Calculated properties

formula & symmetry & system & theory & formation energy [eV per atom] \\
\hline
tetragonal Ba₈Mo₈O₂₃ & I4/mmm, no. 139 & - & DFT-r2SCAN & -2.6 \\
monoclinic Cr₂SnGe & P2₁/m, no. 11 & - & DFT-r2SCAN & 0.1 \\
LaTaCuSi & C2/m & - & DFT-r2SCAN & -0.3 \\
La2MgO4 & Pnma & - & DFT-r2SCAN & -3.3 \\
trigonal NiHf₂GeTe₅ & P-3m1, no. 164 & - & r²SCAN+rVV10 & -0.7 \\
NeRuAs2 & P-3m1 & no spin & r²SCAN+rVV10 & 0.1 \\
orthorhombic MnFe₂Pd & Pmma, no. 51 & - & DFT-r2SCAN & -0.2 \\
hexagonal Sc₄ZrN₂ & P6₃/mmc, no. 194 & - & DFT-r2SCAN & -1.2 \\